Task: estimate the rigid-ion Morse (force field) result for GeO$_6$Si$_2$ (C2) (uniaxial [100] strain of +2%).
Answer: min. optical phonon freq. at Γ (imag. as negative) 122.0 cm⁻¹

Task: estimate the optB88-vdW result for ordered W$_{0.5}$Mo$_{0.5}$Se$_2$ (P$\bar{6}$m2) ((0001) biaxial strain, ε = +2.25%).
Answer: energy difference ΔE with respect to the unstrained lattice 13.29 meV atom⁻¹ and average in-plane stress (tensile positive) 4.378 GPa